Simulation summary

CH<sub>3</sub>CHCH<sub>2</sub>_ads on molybdenum (111) was studied in detailed balance with unit sticking on optB88-vdW//rev-vdW-DF2 (remark: the same calculation in rev-vdW-DF2 missed its lab check on binding energies), where its log10(k<sub>des</sub>/s⁻¹) at 200 °C equals 1.9, its log10(k<sub>des</sub>/s⁻¹) at 300 °C equals 4.6 and its log10(k<sub>des</sub>/s⁻¹) at 400 °C equals 6.5.